{"formula": "magnesium at the Σ5 (001) twist grain boundary in body-centered cubic molybdenum", "case": "1 solute atom per 0.99 nm²", "xc": "RPBE", "remark": "the same calculation in r2SCAN missed its lab check", "segregation energy from a substitutional site in bulk Mo (negative if bound) (most stable site) [eV]": -0.31}